Simulation summary

crystal	symmetry	system	method	remark	result
Hg₅SeTe₄	Cm	(010) slab, film thickness 4.6 Å	PBEsol+D3	doubtful: it includes the strain energy of another functional's geometry	γ_surf 0.3 J/m^2
Ca₂PbBr₆	P3̄1m	-	r²SCAN+SOC	doubtful: it includes the strain energy of another functional's geometry	ΔE_f -2.0 eV atom⁻¹
Mg₂Cd₃STe₄	Cm	-	PET-OMAD-S (machine-learned potential)	-	compression modulus 40 GPa
Cu₃SbS₄	P4̄3m	Mg at the Cu position, 1 out of 12	r2SCAN	-	substitutional energy -2.0 eV
Co₄Pd₃	P3m1	Cd at the Pd position (site 1 of 6), 16.7% Cd doping	HSE06	-	density of states within about 0.4 eV of the Fermi energy 0.408 states/eV per atom; electron spin polarization in an energy window around E_F -41.21 %; total spin magnetic moment of the cell 17.92 Bohr magnetons; maximum spin magnetic moment on a single atom 2.349 Bohr magnetons
MgFeIr₂	Fm3̄m	-	AM05	-	density of states within about 0.4 eV of the Fermi energy 0.600 states/eV per atom; electron spin polarization in an energy window around E_F 45.22 %; maximum spin magnetic moment on a single atom 3.111 Bohr magnetons
Ca3PdIn3Sn2	P-62m	(10-10) surface, 6.5 Å film	rev-vdW-DF2	-	workfunction 3.7 eV
BaIr₂In₅	Immm	(100) slab, film thickness 4.3 Å	r2SCAN	-	γ_surf 0.8 J/m^2
Zr2Pt2TeS2Se5	Pm	-	r²SCAN+rVV10	-	atomic volume 23 A^3/atom
AgCuAu2Sn2	Cmme	(010) surface, 19.9 Å film	PBEsol	-	workfunction 4.6 eV
TiMo₄	R3̄m	(0001) slab, film thickness 13.6 Å	r²SCAN+rVV10	-	γ_surf 3.3 J/m^2
AlB2-type YB₂	-	(101̄1) slab, film thickness 15.9 Å	HSE12	-	workfunction 3.2 eV
Y₂Cu₃Zn₄Al	P4̄m2	Pb at the Al position, 1 out of 4	PBEsol	-	substitutional energy 0.8 eV
In₆AsSb₅	P4mm	neutral As antisite on the Sb site (site 2 of 5), 24-atom simulation cell	r2SCAN	-	density of states within about 0.4 eV of the Fermi energy 0.387 states/eV per atom
HfZr3Zn8	P3m1	neutral Zn vacancy (site 1 of 4), 36-atom cell	r²SCAN+SOC	-	density of states within about 0.4 eV of the Fermi energy 0.918 states/eV per atom
HfPd₄Zn₅	P4/mmm	(110) slab, film thickness 4.4 Å	r2SCAN	-	⟨d_NN⟩ 2.595 angstrom; film thickness measured between the outermost atomic centers 2.417 angstrom; shortest interatomic distance 2.544 angstrom